Calculated properties

- amorphous In-Ga-Zn-O (In:Ga:Zn = 4:2:3), In atom (with a share of the trapped electrons; neighbours O at 2.12, 2.20, 2.21, 2.23 and 2.29 Å; nearest metal In at 2.81 Å; 2.09 Å from the defect) at an O vacancy (charge 0; the missing O was bonded to 3 In; nearest metals In at 1.5 Å, In at 2.1 Å, In at 2.5 Å, Zn at 2.8 Å and Zn at 3.3 Å): r²SCAN (remark: such values missed their lab check, which had only other elements; a learned potential made the glass; the sign means little, as η is near 1) indium-115 quadrupolar coupling C_Q -85 MHz, asymmetry ηQ of the quadrupole coupling tensor 0.87
- bismuth-doped Si₃Ge (P-4m2) containing 2.5×10²⁰ cm⁻³ of substitutional Bi_Ge (2.08% of that sublattice), ordered alloy, neutral dopants in a periodic supercell, undoped r2SCAN lattice parameters, without SOC: LAK on r2SCAN geometries (remark: not checked against measurements) number of free electrons donated by each dopant atom 1